Calculations on Al substituting for Si at the Σ5 (210)[001] symmetric tilt grain boundary in fluorite NiSi2 (substituting on the most open Si site, one solute atom per 1.30 nm²) with DFT (r2SCAN) (remark: not checked against measurements) yield a segregation energy from a substitutional site in bulk NiSi2 (negative if bound) of 0.69 eV.
With DFT (r2SCAN), we obtain for Ni substituting for Si at the coincidence interface of Si-terminated NiSi2(111) with Ti-terminated TiN(111) (substituting on the most open Si site, one antisite atom per 0.88 nm², matched at 7:12 surface cells, rotated by 10.9°, TiN strained by -2.8% and -2.8%) (remark: not checked against measurements; an idealized interface, with no sites tried inside the TiN) a segregation energy from a substitutional site in bulk NiSi2 (negative if bound) of 2.19 eV.
Calculations on S substituting for Si at the metastable form of the coincidence interface of Si-terminated NiSi2(111) with O-terminated α-quartz SiO2(0001) (solute in place of Si, 0.8 Å away from the interface plane, areal density one solute per 0.88 nm², 7:4 cell matching, rotation angle 19.1°, SiO$_2$ in-plane strains of 2.4% and 2.4%) with DFT (r2SCAN) (remark: not checked against measurements; an idealized interface, with no sites tried inside the SiO2; the partner has distorted; the clean interface may be only metastable; the two sides sheared, so it depends on the coverage; the solute relaxes over 1 Å off that site) yield a segregation energy from a substitutional site in bulk NiSi2 (negative if bound) of -1.13 eV.